Computed values

With DFT-PBEsol, we obtain for randomly distributed C interstitials in Ru2Al3 (I4/mmm) (6.0 defects per 100 lattice sites) a typical distance from C to the nearest C of 3.54 Å, a typical distance from C to the nearest Ru of 2.11 Å, a typical distance from C to the nearest Al of 1.93 Å, a typical distance from Ru to the nearest Ru of 3.01 Å, a typical distance from Ru to the nearest Al of 2.52 Å and a typical distance from Al to the nearest Al of 2.67 Å.